Computed values

- gas-phase ligand exchange Rh(hfac)(CO)2 + Zn(C2H5)2 → Rh(C2H5)(CO)2 + Zn(C2H5)(hfac), hfac: hexafluoroacetylacetonate: transition-state theory with Eckart tunneling on r2SCAN-D4//ωB97X-D3(BJ) (remark: not checked against measurements) log10 of the rate constant in cm³ molecule⁻¹ s⁻¹ (100 °C, high-pressure limit) -16.6, log10 of the rate constant in cm³ molecule⁻¹ s⁻¹ (200 °C, high-pressure limit) -16.5, log10 of the rate constant in cm³ molecule⁻¹ s⁻¹ (300 °C, high-pressure limit) -16.4, log10 of the rate constant in cm³ molecule⁻¹ s⁻¹ (400 °C, high-pressure limit) -16.4
- amorphous InZnO_x (In/Zn = 5/1), In atom (bonded to 6 O; 3.26 Å from the defect) at an O vacancy with one H 2.8 Å away (charge -1; as H on metal; the missing O was bonded to 3 In; the metals nearest to the vacant site are In at 1.5 Å, In at 1.9 Å, In at 2.3 Å, In at 2.8 Å and In at 3.4 Å): r2SCAN (remark: such values missed their lab check, which had only other elements; a learned potential made the glass; metals trap two of the electrons, and in HSE06 such forms are almost never as stable as charge +1) quadrupole coupling C_Q of ¹¹⁵In 209 MHz, field-gradient asymmetry η 0.45